Calculated properties

With r2SCAN with semicore states, we obtain for a Zn atom (bonded to 5 O at 1.93 to 2.28 Å) in amorphous gallium zinc oxide with an atomic Ga:Zn ratio of 2:1 (melt-quench model no. 5, without defects) (remark: such values missed their lab check; a learned potential made the glass; the sign means little, as η is near 1) a ⁶⁷Zn NMR quadrupolar coupling parameter C_Q of -33.8 MHz.

With HSE06+D3(BJ)//r2SCAN+rVV10, we obtain for a single niobium adatom on a bare GaN(101̄0) surface (prior to any reaction with the substrate) (remark: the same calculation in r2SCAN+rVV10 missed its lab check; the intact adatom is only metastable) an E_bind vs. free atom (> 0 if bound) of 4.67 eV.

With binary-encounter-Bethe (BEB) theory on Hartree-Fock orbitals with an ωB97M-V threshold, we obtain for gaseous SiF2(OEt) (name: ethoxodifluorosilicon) (remark: this method missed its lab check) a total electron ionization (EI) cross-section maximum of 10.4 Å².

Calculations on Cl at a vacancy trap on the W sublattice of ditungsten carbide (P3̄1m, no. 162) (Cl environment: 3 W + 5 C, off-lattice host C) with r²SCAN (remark: not checked against measurements) yield a ZPE-uncorrected E_bind(Cl_i–vacancy) with attraction taken as positive of 3.81 eV and a ZPE-corrected binding energy of interstitial chlorine to the vacancy (positive for attraction) of 3.79 eV.

Calculations on an Al atom (bonded to 4 O at 1.77 to 1.85 Å and 1 Cl at 2.36 Å; bonded to the added Cl; 0.3 Å into the amorphous InGaZnO4 from the interface) at an O vacancy with added 2 Cl (charge 0; 0.4 Å into the amorphous InGaZnO4 from the interface) in a stack of Al₂O₃ on InGaZnO₄ (both amorphous) with r2SCAN ΔSCF on HSE06 geometries (remark: atoms' shifts narrowly missed their lab check; one small model of the interface; includes a wider rearrangement of the stack; the frozen core made Al's shifts 12% off in test molecules) yield a ΔBE (Al 2p, same atom, with defect minus without) of 0.17 eV.

Calculations on a Na interstitial in stibnite antimony trisulfide (Pnma, no. 62) with r2SCAN+rVV10 (remark: this charge state isn't settled) yield a Bader charge on Na for defect charge state q = -1 of 0.83 e.

Calculations on an O atom (bonded to 2 Si at 1.62 Å with an angle of 128°; 3.6 Å from the defect's centre; 2.8 Å into the amorphous SiO2 from the interface) at a Si dangling bond (backed by three Si, a model of the Pb1 centre) with Al in place of the Si (charge 0; 0.8 Å into the Si from the interface) in a stack of SiO₂ layer on the (001) surface of silicon with r2SCAN ΔSCF on HSE06 geometries (remark: atoms' shifts narrowly missed their lab check; one small model of the interface) yield a ΔBE (O 1s, same atom, with defect minus without) of 0.07 eV.

With r2SCAN ΔSCF on r2SCAN+rVV10 geometries, we obtain for a C atom (bonded to 3 F and C; one of 2 alike) of intact adsorbed hexafluoroacetylacetone (enol) on clean, distorted cubic TaN(100) surface (coverage 0.65 × 10¹⁴ cm⁻²) (remark: not checked against measurements; the thin slab distorts; the surface is metastable, as it has a lower form; the slab is probably too thin, so it may be 0.4 eV off) a core-level C 1s binding-energy shift (relative to C bonded to 3 F and C in gaseous Hhfac, a mean over 2 such atoms, after adding the adsorbate-free surface's work function) of -3.30 eV, an initial-state part of the C 1s shift (relative to C bonded to 3 F and C in gaseous Hhfac, a mean over 2 such atoms, after adding the adsorbate-free surface's work function) of -1.16 eV and a final-state (screening) part of the C 1s shift (relative to C bonded to 3 F and C in gaseous Hhfac, a mean over 2 such atoms, after adding the adsorbate-free surface's work function) of -2.14 eV.

With binary-encounter-Bethe (BEB) theory on G0W0 levels//ωB97X-D3(BJ), we obtain for gaseous AsH2(NHMe) (name: (methylamino)arsine) (remark: not checked against measurements) an electron-impact total ionization cross section (TICS) at 70 eV of 10.6 Å², an electron-impact total ionization cross section (TICS) at 100 eV of 10.1 Å², an electron-impact total ionization cross section (TICS) at 200 eV of 7.74 Å², an electron-impact total ionization cross section (TICS) at 500 eV of 4.42 Å² and an electron-impact total ionization cross section (TICS) at 1000 eV of 2.65 Å².

Calculations on the reaction Rh(EtCp)(chd)(g) + 14 H2O(g) → Rh(s) + C6H6(g) + 7 CO2(g) + 39/2 H2(g) (chd: 1,3-cyclohexadiene) with ωB97M-V with measured sublimation enthalpies (remark: this method missed its lab check) yield a reaction enthalpy at 298 K of 5.53 eV.

Calculations on an O atom (of a hydroxyl; neighbours Ga at 1.97 Å (which has 5 O), In at 2.22 Å (6 O), In at 2.47 Å (6 O); H at 0.975 Å; 0.97 Å from the defect) at interstitial H (charge +1; as a hydroxyl; nearest metals Ga at 2.4 Å, In at 2.6 Å, Ga at 2.7 Å, Ga at 2.7 Å and In at 3.2 Å) in amorphous In-Ga-Zn oxide (In:Ga:Zn = 3:2:1) (1 eV broadening, energy scale calibrated to ZnO's measured peak) with r2SCAN with a full core hole (remark: such values missed their lab check; a learned potential made the glass) yield an oxygen K-edge XAS onset (0.25 Mb cross-section threshold) of 533.61 eV, an intensity-weighted mean energy of the O K-edge absorption (528–548 eV) of 539.47 eV, a location of the 1st of 2 maxima in the O K-edge absorption cross-section of 537.1 eV and an E_peak (O K-edge XAS, 2nd of 2 peaks) of 540.1 eV.

Calculations on the band of the Si-H stretch of SiH bonded to three Si (2 modes per cell) at the reacting site before the step O-H* + O-MoO2Cl* → (O)2MoO2* + HCl (earlier: MoO2Cl2 binds at O-H and loses Cl as HCl) on Si(100)-2×1 saturated with one OH and one H per dimer (OH groups aligned on one side of the row) (1.2 nm² surface cell) with r2SCAN+rVV10 (remark: not checked against measurements) yield an IR intensity per cell from the dynamic dipole normal to the surface of 24 km/mol.

Calculations on a ferroelectric Pca2_1 Hf₀.₅Zr₀.₅O₂(001) film sandwiched between Ti-terminated TiN(111) electrodes under short-circuit conditions (N = 8 cation planes, ordered alloy, strained rock-salt TiN fitted to the film, atomically sharp single-domain model, polarization referenced to cubic fluorite, Mo replacing the electrode metal in the plane touching the top interface, polarization directed toward the top interface) with r2SCAN+rVV10 (remark: not checked against measurements) yield an out-of-plane zero-field polarization of the structure at the film center, relative to cubic fluorite of 62.5 μC cm⁻², an electric displacement at the centre of the film of 65.1 μC cm⁻², an out-of-plane strain ε33 at the film's midplane (reference: bulk at the same in-plane lattice) of -0.3 % and a bulk-averaged out-of-plane polar cation–anion offset Δz_bulk of 0.29 Å.

Calculations on atomic Cl on the Al-terminated Al3Ti(110) surface (1.4 Cl atoms/nm², most stable site) with rev-vdW-DF2 yield a max. host atom displacement of 0.08 Å and a deformation energy E_def of the host lattice of 0.06 eV.

Calculations on antipolar orthorhombic (Pbca) ZrO2 with Si on 3.12% of the cation sites and Ce on 3.12% of the cation sites (stress-free, one quasi-random Zr30SiCeO64 cell) with HSE06 on r2SCAN+rVV10 geometries (remark: not checked against measurements) yield an energy relative to the polar orthorhombic Pca2_1 phase of 10.1 meV per formula unit.

With PBEsol, we obtain for gallium-doped TiO₂ anatase (2 Ga in place of titanium and 1 vacant oxygen site in 24 formula units) (lowest-energy arrangement identified, zero stress, space group P2/m, ideal anatase setting with a ≤ b, monodomain, clamped (constant-strain) response at 0 K) (remark: the same calculation in r2SCAN+rVV10 missed its lab check; its symmetry isn't settled) an average static permittivity ⟨εs⟩ of 44.2, a static relative permittivity along the a axis of 47.4, a total (electronic + ionic) dielectric constant along b of 59.1 and a static permittivity εc of 26.2.

With r²SCAN, we obtain for an O atom (bonded to 2 Ga and 1 Zn; 3.24 Å from the defect) at interstitial H (charge -1; as H on metal; nearest metals Zn at 1.6 Å, Zn at 1.7 Å, Ga at 2.8 Å, Ga at 3.3 Å and Zn at 3.4 Å) in amorphous gallium zinc oxide with an atomic Ga:Zn ratio of 1:1 (remark: not checked against measurements; a learned potential made the glass; usually not the lowest form at this charge; includes a lasting rearrangement of the glass; without the cell's charged background, about 0.2 eV higher per unit of positive charge; with the core hole its sign may differ) an O 1s binding energy shift in the initial-state approximation, relative to the O mean in the pristine film of -0.25 eV and a defect-induced initial-state shift in the O 1s binding energy of the same atom of 0.00 eV.

Calculations on substitutional vanadium in carbon (Fd3̄m, no. 227) (charge 0, spin 1/2, about D2d symmetry, nucleus: C with 4 C at 1.53 to 1.55 Å, 4.37 Å from the atom with the most spin, mean of 8 alike) with PBEsol on HSE06 geometries (remark: not a gapped ground state in this method) yield an A_iso(¹³C) of 1.16 MHz, a b(¹³C) (where A∥ = a + 2b) of 0.23 MHz and an atomic spin population (Voronoi partitioning) of 0.000 electrons.

Calculations on an N atom (bonded to 2 H and N) of intact adsorbed N2H4 on adsorbate-free Ge(100) with buckled Ge-Ge dimers in a p(2×2) arrangement (coverage 0.78 × 10¹⁴ cm⁻²) with r2SCAN ΔSCF on r2SCAN+rVV10 geometries (remark: less sure, as electrons probably drifted into a level that the hole pulls down) yield a N 1s binding energy (referenced to the vacuum level of the adsorbate-free surface, calibrated to one measured line) of 405.35 eV.

Calculations on the sublimation Ag3(C10H10F7N2)3(s) → Ag3(C10H10F7N2)3(g) (C10H10F7N2 has SMILES CC(C)(C)c1cc(C(F)(F)C(F)(F)C(F)(F)F)n[n-]1) (molecular crystal, SG P21/c, 4 f.u./primitive cell, disordered structure treated as ordered) with r2SCAN-D4//rev-vdW-DF2 (remark: the same calculation in rev-vdW-DF2 missed its lab check on differences between like compounds) yield a ΔE_sub (static, no vibrations) of 185.3 kJ/mol, a Δ_subH at 298 K (approximated by static Δ_subE − 2RT) of 180.4 kJ/mol and a van der Waals (D4) contribution to the static-lattice sublimation energy of 130.3 kJ/mol.

Calculations on SiH₃SiHSiH₃ on CoSi₂(111), Si-terminated, precovered with iPr-amd (1.3 nm⁻²) (1.49 nm² cell, iPr-amd: N,N'-diisopropylacetamidinate) with rev-vdW-DF2 (remark: this method missed its lab check on clean surfaces; an adsorbed state may be short-lived) yield an energy of formation from SiH₄(g) and H₂(g) of -0.76 eV.

Calculations on a vacancy–Si defect pair (V_O–Si_Hf) in HZO (Pc, no. 7) (O site, 2 Hf + 1 Zr neighbours at a mean 2.11 Å, net moment 1 μB at charge +1 and 0 μB at charge 0, metastable form at charge +1) with HSE06 (remark: it has rearranged away from the named sites; one charge is never the lowest (negative U); such values missed their lab check) yield a lattice relaxation energy in charge state +1, starting from the relaxed structure of charge state 0 of 1.41 eV, a S (q = +1, from the q = 0 geometry) of 44, an effective phonon energy at charge +1, +1/0 configuration coordinate of 28 meV, a lattice relaxation energy in charge state 0, starting from the relaxed structure of charge state +1 of 1.50 eV, a S (q = 0, from the q = +1 geometry) of 40 and an effective phonon energy at charge 0, +1/0 configuration coordinate of 33 meV.

Calculations on a H–F defect pair (Hᵢ–F_O) in o-hafnium oxide (Pca2₁, no. 29) (charge -1, spin 1/2, on the O site with 3 Hf at a mean 2.10 Å, about C1 symmetry, nucleus: Hf with 6 O at 2.10 to 2.41 Å, 1 F at 2.13 Å and 1 H at 2.19 Å, 3.52 Å from the atom with the most spin) with PBEsol on HSE06 geometries (remark: this charge is never the stable one; the electron may be partly the host's own) yield an atomic spin population (Voronoi partitioning) of 0.171 electrons.

Calculations on Mo incorporated on the Si sublattice in zinc-blende silicon carbide (spin-polarized, total moment 1 μB at charge state +1 and 2 μB at charge state 0) with DD-r2SCAN (remark: such barriers missed their lab check, and real ones can be far lower) yield a height of the crossing point above the initial-state minimum in the configuration coordinate diagram, electron capture at q = +1 of 0.72 eV, a Marcus barrier for electron capture in charge state +1 of 0.68 eV and a ΔEb for h⁺ capture (Marcus), initial charge state 0 of 0.73 eV.

Calculations on the band of the O-H stretch of weakly hydrogen-bonded OH bonded to Si (the lower in wavenumber of 2 such; one mode per cell) at the reacting site after the step O-Hf(C5H5)(OH)2* + H2O → O-Hf(OH)3* + CpH (earlier: HfCp(NMe2)3 binds at O-H and loses NMe2 as HNMe2, then H2O replaces the grafted group's NMe2 with OH, releasing HNMe2 (twice)) on Q³ α-cristobalite SiO₂(101) surface (4.9 SiOH nm⁻²) (1.6 nm² surface cell) with PBEsol (remark: not checked against measurements; the product may have lower forms) yield an IR intensity per cell from the dynamic dipole normal to the surface of 1.3 km/mol.

With HISS, we obtain for a vacancy–Sn defect pair (V_O–Sn_In) in bixbyite indium oxide (Ia3̄, no. 206) (indium site having 6 oxygen neighbours, mean distance 2.19 Å, excess of spin-up over spin-down worth 0 μB at charge +3 and 1 μB at charge +2) (remark: one charge is never the lowest (negative U); the pair isn't bound at some charges; the host also self-traps holes; such barriers missed their lab check, and real ones can be far lower) a classical hole trapping barrier from configuration-coordinate potential energy curves, defect charge +2 before capture of 1.10 eV.

Calculations on a Si atom (in C3H9Si; bonded to 3 C, and to N of the surface) of the adsorbed product of the step SiMe3(NHSiMe3) → SiMe3* + NHSiMe3* on pristine TiN (100) facet (coverage 0.86 × 10¹⁴ cm⁻²) with RPBE ΔSCF on r2SCAN+rVV10 geometries (remark: its lab check passed, but had no case like this; the program warned about the relaxation's electronic state; the product may have lower forms; the hole is probably overscreened in this small cell) yield an EB(Si 2p3/2) (EF = 0, calibrated to one experimental line) of 101.59 eV.

With ωB97X-D3(BJ), we obtain for the transition state of the gas-phase protolysis MoHCp2I + HI → MoCp2I2 + H2 (on the singlet potential energy surface) an imaginary-mode wavenumber (magnitude) of 438 1/cm, a bond length d_Mo–H of the additional bond between the two reacting species of 2.62 Å, a Mayer bond order of the extra molybdenum–hydrogen bond connecting the two reactant fragments of 0.15 and an overall charge on the first reactant's atoms by Hirshfeld (stockholder) partitioning of 0.55 e.

With PBEsol on rescaled r2SCAN geometries, we obtain for a free-standing (100) slab, 1.1 nm thick, of copper dialuminide (I4/mcm, no. 140) (11 atomic layers, Al termination on both faces, as-cut d12 = 1.09 Å to the subsurface Al layer, ordered N overlayer on the top face, coverage 3.5 atoms nm⁻²) (remark: partly reconstructed from the ideal cut) a density of states at the Fermi energy per conductor atom of 0.525 states/(eV atom).

Calculations on Al on B's site next to B on N's site in h-BN (P63/mmc) (at the measured lattice, charge +3, spin 1/2, about Cs symmetry, nucleus: Al with 3 N at 1.98 to 1.99 Å and 1 B at 2.13 Å, part of the defect, 2.13 Å from the atom with the most spin) with PBEsol on HSE06 geometries (remark: the isotropic part lacks core polarization) yield an isotropic hyperfine parameter a for ²⁷Al of 205 MHz and a b(²⁷Al) = (A∥ − A_iso)/2 of 6.13 MHz.

With LDA, we obtain for perovskite-phase SrTiO₃ with Ca occupying 1 of the Sr sites and Zr occupying 1 of the Ti sites in 8 formula units (single SQS, zero stress, space group P1, pseudocubic axes with a ≤ b ≤ c) (remark: the same calculation in PBEsol on the r2SCAN+rVV10 structure missed its lab check) an optical dielectric constant ε_opt (E ∥ a) of 5.92, an optical dielectric constant along the b axis of 5.99 and an electronic (ion-clamped) permittivity along c of 5.87.

With RPBE, we obtain for a regular Si–O bond in the interfacial region of Si₄O₅N₂ on Si(001) (1.4 Å into the amorphous Si4O5N2 from interface 1, total charge 0, reaction: among the atoms of Si-O + HF, a step that breaks F-H and forms Si-F and O-H) (remark: one path at one site in one model; not checked against measurements) an initial-state energy, EIS, with the lone neutral site and HF in the gas phase as the energy zero of -0.14 eV and an energy of the final state with respect to the neutral site plus free HF of 0.89 eV.